Computed values

amorphous SiO2 with 4.1 OH/nm², reaction O-H* + Hf(NMe2)4 → O-Hf(NMe2)3* + HNMe2 (Hf(NMe2)4 = tetrakis(dimethylamido)hafnium) at a full inhibitor layer of benzotriazole (bound by benzotriazole + OH* → C6H4N3* + H2O; 2.1 per nm²), 1.45 nm² surface unit cell, gas-phase pressure of 10 Pa by transition-state theory on ωB97M-V//r²SCAN+rVV10 (remark: not checked against measurements; one patch of a glass that a learned potential made; the slab has a lower form; with estimated vibrations) -> Arrhenius activation energy of the reaction from the adsorbed state (250 °C) 0.38 eV, log10 of the rate constant of the reaction from the adsorbed state in s⁻¹ (250 °C) 6.9, log10 of the reverse rate constant in s⁻¹ (250 °C) -3.4, Arrhenius activation energy of desorption of the gaseous product (250 °C) 0.62 eV, log10 of the rate constant of desorption of the gaseous product in s⁻¹ (250 °C) 10.2, log10 of the reaction probability per collision (250 °C) -3.6